{"formula": "amorphous oxide with a metal composition of In:Ga:Zn = 3:2:1", "case": "O atom (bonded to 3 In and 1 Ga; 3.24 Å from the defect) at an O vacancy holding one H (charge -1; as H on metal; the missing O was bonded to 3 In and 1 Ga; nearest metals Ga at 1.6 Å, In at 1.7 Å, In at 2.3 Å, In at 2.5 Å and Ga at 3.7 Å)", "xc": "r2SCAN", "remark": "such values missed their lab check; a learned potential made the glass; it may ionize in a larger cell; metals trap two of the electrons, and in HSE06 such forms are almost never as stable as charge +1", "¹⁷O QCC (C_Q) [MHz]": -2.08, "electric field gradient asymmetry parameter": 0.87}
{"formula": "amorphous oxide with a metal composition of In:Ga:Zn = 10:1:1", "case": "O atom (bonded to 2 In and 1 Ga; 3.13 Å from the defect) at an O vacancy holding one H (charge +1; as H on metal; the missing O was bonded to 3 In; nearest metals In at 1.8 Å, In at 2.2 Å, In at 2.3 Å, In at 3.2 Å and In at 3.6 Å)", "xc": "HSE06 on r2SCAN geometries", "remark": "such values missed their lab check; a learned potential made the glass", "¹⁷O QCC (C_Q) [MHz]": 6.54}
{"formula": "amorphous In-Zn oxide (In:Zn = 1:5)", "case": "O atom (neighbours Zn at 1.90 Å (which has 4 O), Zn at 2.00 Å (4 O), Zn at 2.00 Å (3 O), In at 2.37 Å (6 O); 3.14 Å from the defect) at interstitial H (charge -1; as H on metal; nearest metals Zn at 1.7 Å, Zn at 1.9 Å, Zn at 2.3 Å, Zn at 2.6 Å and Zn at 3.1 Å)", "xc": "LAK on r2SCAN geometries", "remark": "such values missed their lab check; a learned potential made the glass; usually not the lowest form at this charge", "¹⁷O QCC (C_Q) [MHz]": 5.13, "electric field gradient asymmetry parameter": 0.25}
{"formula": "amorphous oxide with a metal composition of In:Ga:Zn = 1:2:1", "case": "O atom (bonded to 2 Ga and 1 Zn; 3.19 Å from the defect) at interstitial H (charge -1; as a hydroxyl; nearest metals Ga at 2.5 Å, Ga at 2.6 Å, Zn at 2.6 Å, In at 2.8 Å and Ga at 2.8 Å)", "xc": "HSE06 on r2SCAN geometries", "remark": "such values missed their lab check; a learned potential made the glass; it may ionize in a larger cell; metals trap two of the electrons, and in HSE06 such forms are almost never as stable as charge +1", "¹⁷O QCC (C_Q) [MHz]": 4.92}
{"formula": "amorphous oxide with a metal composition of In:Ga:Zn = 5:1:3", "case": "O atom (bonded to 3 In; 3.67 Å from the defect) at interstitial H (charge -1; as H on metal; nearest metals Zn at 1.7 Å, Zn at 1.8 Å, Zn at 1.9 Å, In at 3.3 Å and In at 3.3 Å)", "xc": "HSE06 on r2SCAN geometries", "remark": "such values missed their lab check; a learned potential made the glass; usually not the lowest form at this charge", "¹⁷O QCC (C_Q) [MHz]": 6.45}
{"formula": "amorphous In2O3", "case": "O atom (bonded to 4 In at 2.15 to 2.17 Å), defect-free, quenched sample 4", "xc": "r2SCAN with semicore states", "remark": "such values missed their lab check; a learned potential made the glass", "¹⁷O QCC (C_Q) [MHz]": -1.97}
{"formula": "amorphous oxide with a metal composition of In:Ga:Zn = 4:2:3", "case": "O atom (bonded to 1 In and 2 Zn at 1.93 to 2.06 Å), defect-free, quenched sample 1", "xc": "HSE06 on r2SCAN geometries", "remark": "such values missed their lab check; a learned potential made the glass", "¹⁷O QCC (C_Q) [MHz]": 5.90}
{"formula": "amorphous oxide with a metal composition of In:Ga:Zn = 3:1:1", "case": "O atom (bonded to 3 In at 2.03 to 2.09 Å), defect-free, quenched sample 2", "xc": "HSE06 on r2SCAN geometries", "remark": "such values missed their lab check; a learned potential made the glass", "¹⁷O QCC (C_Q) [MHz]": 5.24}
{"formula": "amorphous In-Ga oxide (In:Ga = 1:2)", "case": "O atom (bonded to 3 Ga; to 1 In and 2 Ga without the defect; 2.35 Å from the defect) at an O vacancy holding one H (charge +1; as H on metal; the missing O was bonded to 4 Ga; nearest metals Ga at 1.8 Å, Ga at 2.0 Å, Ga at 2.2 Å, Ga at 2.2 Å and Ga at 3.3 Å)", "xc": "LAK on r2SCAN geometries", "remark": "such values missed their lab check; a learned potential made the glass", "¹⁷O QCC (C_Q) [MHz]": -3.30}
{"formula": "amorphous InGaZnO4 (cooled at 3 K/ps)", "case": "O atom (bonded to 4 In at 2.14 to 2.27 Å), defect-free, quenched sample 1", "xc": "r2SCAN", "remark": "such values missed their lab check; a learned potential made the glass; the sign means little, as η is near 1", "¹⁷O QCC (C_Q) [MHz]": -2.51, "electric field gradient asymmetry parameter": 0.99}
{"formula": "amorphous oxide with a metal composition of In:Ga:Zn = 1:3:6", "case": "O atom (bonded to 1 In, 1 Ga and 2 Zn; 3.00 Å from the defect) at an O vacancy (charge 0; the missing O was bonded to 1 Ga and 2 Zn; nearest metals Ga at 1.5 Å, Zn at 1.6 Å, Zn at 2.6 Å, Ga at 2.9 Å and Zn at 3.7 Å)", "xc": "HSE06 on r2SCAN geometries", "remark": "such values missed their lab check; a learned potential made the glass; includes a lasting rearrangement of the glass", "¹⁷O QCC (C_Q) [MHz]": 4.60}
{"formula": "amorphous oxide with a metal composition of In:Ga:Zn = 4:1:1", "case": "O atom (bonded to 1 In, 1 Ga and 2 Zn at 1.84 to 2.31 Å), defect-free, quenched sample 1", "xc": "r2SCAN", "remark": "such values missed their lab check; a learned potential made the glass", "¹⁷O QCC (C_Q) [MHz]": 3.65, "electric field gradient asymmetry parameter": 0.58}
{"formula": "amorphous In-Ga mixed oxide with a molar In-to-Ga ratio of 3:1", "case": "O atom (bonded to 4 In; 3.77 Å from the defect) at an O vacancy holding two H (charge +2; as one H on metal and a hydroxyl; the missing O was bonded to 1 In and 2 Ga; nearest metals In at 1.8 Å, Ga at 1.8 Å, Ga at 2.7 Å, Ga at 2.9 Å and Ga at 3.5 Å)", "xc": "HSE06 on r2SCAN geometries", "remark": "such values missed their lab check; a learned potential made the glass", "¹⁷O QCC (C_Q) [MHz]": 2.15}
{"formula": "amorphous Ga-Zn mixed oxide with a molar Ga-to-Zn ratio of 1:5", "case": "O atom (bonded to 1 Ga and 3 Zn; 2.99 Å from the defect) at an O vacancy holding two H (charge 0; as two H on metals; the missing O was bonded to 4 Zn; nearest metals Zn at 1.7 Å, Zn at 1.8 Å, Zn at 2.8 Å, Zn at 2.9 Å and Zn at 3.7 Å)", "xc": "LAK on r2SCAN geometries", "remark": "such values missed their lab check; a learned potential made the glass", "¹⁷O QCC (C_Q) [MHz]": -2.87}
{"formula": "amorphous oxide with a metal composition of In:Ga:Zn = 2:1:3", "case": "O atom (bonded to 2 In and 2 Zn at 1.91 to 2.36 Å), defect-free, quenched sample 1", "xc": "LAK on r2SCAN geometries", "remark": "such values missed their lab check; a learned potential made the glass; the sign means little, as η is near 1", "¹⁷O QCC (C_Q) [MHz]": -1.90}
{"formula": "amorphous oxide with a metal composition of In:Ga:Zn = 2:2:1", "case": "O atom (bonded to 2 In and 2 Ga; 3.56 Å from the defect) at interstitial H (charge +1; as a hydroxyl; nearest metals Ga at 2.4 Å, Zn at 2.5 Å, Ga at 2.5 Å, Ga at 2.8 Å and In at 2.9 Å)", "xc": "LAK on r2SCAN geometries", "remark": "such values missed their lab check; a learned potential made the glass; includes a lasting rearrangement of the glass", "¹⁷O QCC (C_Q) [MHz]": -2.04}